Simulation summary

| Formula | Space group | System | Theory | Mean isomer shift δ with respect to InSb [mm/s] |
|---|---|---|---|---|
| monoclinic ordered K1.5Na0.5AgSb | No. 6 | 121Sb Mössbauer spectroscopy | r²SCAN+rVV10 | 1.04 |
| tetragonal CuCeSb2 | No. 129 | 121Sb Mössbauer spectroscopy | r2SCAN meta-GGA | 0.19 |